DFT results

Task: estimate the DFT-r2SCAN result for AgMg₃Pd (No. 63).
Answer: reflectance (450 nm) 65 %, reflectance (550 nm) 65 %, reflectance (633 nm) 66 % and reflectance (650 nm) 69 %

Task: estimate the DFT-r2SCAN result for CoMgRhZr (No. 99).
Answer: electrons per atom (filled shells, Zr 4d) 3.1, band centre from the Fermi level (filled shells, Zr 4d) -2.69 eV, electrons per atom (filled shells, Co 3d) 7.9, band centre from the Fermi level (filled shells, Co 3d) -1.94 eV, electrons per atom (filled shells, Rh 4d) 8.5 and band centre from the Fermi level (filled shells, Rh 4d) -2.73 eV